Calculated properties

crystal; system; functional; remark; electron energy at the peak of the ionization cross section [eV]
gaseous ZnH(CF3); name: hydrido(trifluoromethyl)zinc; binary-encounter-Bethe (BEB) theory on G0W0 levels//ωB97X-D3(BJ); not checked against measurements; 114
gaseous SiHBr3; name: tribromosilane; binary-encounter-Bethe (BEB) theory on G0W0 levels//ωB97X-D3(BJ); not checked against measurements; 61
gaseous GaBr3(py); name: tribromo(pyridine)gallium; binary-encounter-Bethe (BEB) theory on G0W0 levels//ωB97X-D3(BJ); not checked against measurements; 68
gaseous GaH2(NMe3); name: dihydrido(trimethylamine)gallium; binary-encounter-Bethe (BEB) theory on G0W0 levels//ωB97X-D3(BJ); not checked against measurements; 72
gaseous SiCl4; name: silicon tetrachloride; binary-encounter-Bethe (BEB) theory on G0W0 levels//ωB97X-D3(BJ); not checked against measurements; 70
gaseous CHI2; name: diiodomethyl radical; binary-encounter-Bethe (BEB) theory on G0W0 levels//ωB97X-D3(BJ); not checked against measurements; 56
gaseous SnMe3(NEt2); name: (diethylamido)trimethyltin; binary-encounter-Bethe (BEB) theory on G0W0 levels//ωB97X-D3(BJ); not checked against measurements; 70
gaseous ZnBr; name: zinc monobromide; binary-encounter-Bethe (BEB) theory on G0W0 levels//ωB97X-D3(BJ); not checked against measurements; 64
gaseous tBuBr; name: tert-butyl bromide; binary-encounter-Bethe (BEB) theory on G0W0 levels//ωB97X-D3(BJ); not checked against measurements; 69
gaseous Se(OH)2; name: dihydroxoselenium; binary-encounter-Bethe (BEB) theory on G0W0 levels//ωB97X-D3(BJ); not checked against measurements; 78
gaseous GeHF2Cl; name: chlorodifluorogermane; binary-encounter-Bethe (BEB) theory on G0W0 levels//ωB97X-D3(BJ); not checked against measurements; 88
gaseous AlFI2; name: fluorodiiodoaluminium; binary-encounter-Bethe (BEB) theory on G0W0 levels//ωB97X-D3(BJ); not checked against measurements; 60
gaseous AlH2(NMe2); name: (dimethylamido)dihydridoaluminium; binary-encounter-Bethe (BEB) theory on G0W0 levels//ωB97X-D3(BJ); not checked against measurements; 68
gaseous SeOF4; name: tetrafluorooxoselenium; binary-encounter-Bethe (BEB) theory on G0W0 levels//ωB97X-D3(BJ); not checked against measurements; 114
gaseous Ti(O)H; name: hydridooxotitanium; binary-encounter-Bethe (BEB) theory on Hartree-Fock orbitals with an ωB97M-V threshold; "not checked against measurements; its ionization threshold is unsure"; 76
gaseous GeCpCl3; name: trichloro(cyclopentadienyl)germane; binary-encounter-Bethe (BEB) theory on G0W0 levels//ωB97X-D3(BJ); not checked against measurements; 70